First-principles data

monoclinic YBiSe3 (P21/m, no. 11) by HSE06 + spin-orbit coupling => intrinsic S(600 K) along the σ_max axis 183 μV/K, intrinsic S(900 K) along the σ_max axis 96 μV/K, zero-doping Seebeck coefficient at 600 K in the second most conductive principal direction -485 μV/K, zero-doping Seebeck coefficient at 900 K in the second most conductive principal direction -340 μV/K, thermopower S at 600 K (undoped, direction of third-highest electrical conductivity) 301 μV/K, thermopower S at 900 K (undoped, direction of third-highest electrical conductivity) 326 μV/K
hexagonal LuAgSi (P-62m, no. 189) by HSE06 + spin-orbit coupling => intrinsic Seebeck coefficient at 300 K -17 μV/K, intrinsic Seebeck coefficient at 600 K -18 μV/K, intrinsic Seebeck coefficient at 900 K -10 μV/K
TaNiTe5 (Cmcm) by r2SCAN + spin-orbit coupling (remark: The undoped crystal's own electrons and holes change the coefficient by 10 μV/K or more up to 10²¹ per cm³ at 300 K, up to 10²¹ at 600 K and up to 10²¹ at 900 K, and the second set's often at heavier doping and lower temperature too. Those values, of which some even have their sign reversed, hang on the overlap, and on giving electrons and holes the same relaxation time. r2SCAN can close a real gap. HSE06 gives these bands no gap) => intrinsic Seebeck coefficient at 300 K -1 μV/K, intrinsic Seebeck coefficient at 600 K -2 μV/K, intrinsic Seebeck coefficient at 900 K -4 μV/K
orthorhombic Li2BaSi (Pmmn, no. 59) by r2SCAN + spin-orbit coupling (remark: The undoped crystal's own electrons and holes change the coefficient by 10 μV/K or more up to 10²⁰ per cm³ at 300 K, up to 10²⁰ at 600 K and up to 10²⁰ at 900 K, and the second set's often at heavier doping and lower temperature too. Those values hang on the overlap, and on giving electrons and holes the same relaxation time. r2SCAN can close a real gap. HSE06 gives these bands no gap) => intrinsic Seebeck coefficient along the a axis at 300 K 49 μV/K, intrinsic Seebeck coefficient along the a axis at 600 K 65 μV/K, intrinsic Seebeck coefficient along the a axis at 900 K 65 μV/K, intrinsic Seebeck coefficient along the b axis at 300 K 50 μV/K, intrinsic Seebeck coefficient along the b axis at 600 K 61 μV/K, intrinsic Seebeck coefficient along the b axis at 900 K 57 μV/K